diaspore (HAlO₂), (010)-oriented surface, 4.3-Å-thick slab by HSE06@PBE -> electron affinity 4.13 eV
InGaSe₂ (#187) by PBE+D3(BJ) -> lattice constant a 3.895 Å, lattice constant c 16.37 Å
lanthanum diantimonide (#64), (110)-oriented surface, 6.7-Å-thick slab by DFT-PBE -> calculated band gap 0.00 eV; vs experiment: bulk LaSb2 (Cmce): band gap = 0 eV (a metal, no gap)
aluminum arsenide, (110)-oriented surface, 4.1-Å-thick slab by LAK -> electron affinity 3.52 eV; vs experiment: AlAs (F-43m): electron affinity = 3.5 eV (300 K)
hafnium titanate (#119), (100)-oriented surface, 7.8-Å-thick slab by PBE+U -> electron affinity 3.51 eV
Pt₂SSe₂Te (#6), point defect Bi_Se (site 1 of 2), 25% Bi doping by r2SCAN+rVV10 -> density of states within about 0.4 eV of the Fermi level 0.224 states/eV per atom
Zr₃CN₂ (#139), (001)-oriented surface, 20.8-Å-thick slab by DFT-PBEsol -> work function 2.48 eV
AlVC₂ (#160), (112̄0)-oriented surface, 8.1-Å-thick slab by DFT-PBE -> electron affinity 3.88 eV